| Formula | Symmetry | Case | Functional | Result |
|---|---|---|---|---|
| ZnGa2SiAs4 | I-42m | - | HSE06 + spin-orbit coupling | undoped thermopower S at 900 K with relaxation time inversely proportional to the DOS -667 μV/K |
| LuTiO₃ | No. 62 | T = 600 K | r2SCAN+U | phonon frequency below which 50% of the heat is carried 60 cm^-1; phonon frequency below which 90% of the heat is carried 356 cm^-1 |
| V₅S₈ | No. 12 | - | r²SCAN | rms displacement of V along the a axis at 298 K 0.079 Å; rms vibrational amplitude of V in the b direction at 298 K 0.076 Å; rms thermal displacement of V atoms parallel to c at 298 K 0.076 Å; rms displacement of S along the a axis at 298 K 0.079 Å; rms vibrational amplitude of S in the b direction at 298 K 0.076 Å; rms thermal displacement of S atoms parallel to c at 298 K 0.078 Å |
| delafossite CuScO₂ | No. 166 | - | r²SCAN | α_V/3 at 100 K -0.4 10⁻⁶/K; α_V/3 at 200 K 2.3 10⁻⁶/K; α_V/3 at 300 K 3.8 10⁻⁶/K; α_V/3 at 400 K 4.6 10⁻⁶/K; α_V/3 at 500 K 5.1 10⁻⁶/K; α_V/3 at 700 K 5.5 10⁻⁶/K |
| Cd5Te4Se | P3m1 | electrons | HSE06 + spin-orbit coupling | thermopower at 300 K for a doping level of 1e+18 cm⁻³ -236 μV/K; thermopower at 300 K for a doping level of 1e+19 cm⁻³ -82 μV/K; thermopower at 300 K for a doping level of 1e+20 cm⁻³ -17 μV/K |
| LaPtGe | No. 109 | - | r²SCAN | rms vibrational amplitude of lanthanum along a single axis at T = 0 K 0.039 Å; rms vibrational amplitude of platinum along a single axis at T = 0 K 0.035 Å; rms vibrational amplitude of germanium along a single axis at T = 0 K 0.044 Å |
| NiV(BO₃)₂ | No. 2 | - | r2SCAN+U | c_V(298 K) 0.672 J g⁻¹ K⁻¹ |
| NiCrO4·H2O | C2/c | at 300 K | r2SCAN+U | median MFP of heat-carrying phonons 13 nm; median speed of heat-carrying phonons 2.7 km/s; median relaxation time τ of the heat carriers 4.6 ps |